{"compound": "Hf₂TiSnS₄Se₄", "space_group": "C2/m, monoclinic", "method": "r2SCAN+D3(BJ)", "energy of formation [eV per atom]": -1.30}
{"compound": "Sc₅PBi₂As₂", "space_group": "Imm2, orthorhombic", "method": "r2SCAN", "energy of formation [eV per atom]": -1.25}